formula	space group	theory	calculated band gap [eV]	observed
CsFeSe2	Immm	r2SCAN+rVV10	1.18	-
CaNiSb	P2_13	DFT (PBE)	0.00	-
La2Te	I4/mmm	r2SCAN+rVV10	0.00	-
RbBaAgC4	I4mm	DD-RSH-CAM with spin-orbit coupling	4.70	-
NaBiO2	Pm	HSE06 hybrid DFT	0.64	-
Ca(HSO4)2·H2O	C2/c	DD-r2SCANH	10.75	-
RaCd2As2	Pnma	HSE06 hybrid DFT	0.51	-
Ba2NbMoO6	Fm-3m	HSE06 hybrid DFT	1.03	-
TlHgO2Cl	C2/m	HSE06 hybrid DFT	1.83	-
RbTaSe3	P6_3mc	HSEsol	0.31	-
ZnHfN2	P6_3mc	HSE06 hybrid DFT	3.16	-
YNbN2I2	P21/m	r2SCAN+D4	1.41	-
SrGe2	P-3m1	HSE06 hybrid DFT	0.00	-
BaNi2O6	P-31m	r2SCAN+U	0.00	-
Eu2IBrF2	Pmma	r2SCAN+rVV10	1.27	-
Pb3Mg3(TeO6)(PO4)2	P321	r2SCAN+rVV10	3.84	band gap = 4.96 eV (trigonal)